Computed values

At the r2SCAN meta-GGA level, RbScZr₂O₆ (P3̄1m, trigonal) shows a bulk modulus B of 56 GPa.